Simulation summary

Q: What does PBEsol on HSE06 geometries give for an osmium-for-magnesium substitution in MgO (charge -1, spin 1/2, about D4h symmetry, nucleus: Mg with 6 O at 1.90 to 2.13 Å, 4.33 Å from the atom with the most spin, mean of 2 alike)?
A: The magnesium-25 quadrupole coupling constant eQV_zz/h is -11.2 MHz and the net unpaired spin inside the atomic Voronoi polyhedron is 0.014 electrons.

Task: estimate the PBEsol on HSE06 geometries result for the magnesium-titanium pair (Mg_Hf–Ti_Hf) in baddeleyite-type HfO2 (charge -1, spin 1/2, about C1 symmetry, nucleus: Mg with 6 O at 2.09 to 2.28 Å, part of the defect, 2.16 Å from the atom with the most spin) (remark: this charge is never the stable one).
Answer: magnesium-25 quadrupole coupling constant eQV_zz/h -5.23 MHz and net unpaired spin inside the atomic Voronoi polyhedron -0.003 electrons